First-principles data

We ran GGA-PBEsol on the (100) surface of NpAl4 (space group Imma) (6.6 Å film) (remark: not the ground state; doubtful) and found that its magnetization M is 0.85 μB/atom.